DFT results

## alpha-NiMoO4 (C2/m, #12), Ta_Mo (site 1 of 2), 1 of 4 replaced
SCAN+rVV10 results
remark: doubtful: it includes the strain energy of another functional's geometry
substitution energy: -1.2 eV

## Nb5V (C2/m), (100) surface, 4.8 Å film
PBEsol results
density of states within about 0.2 eV of the Fermi level: 0.770 states/eV per atom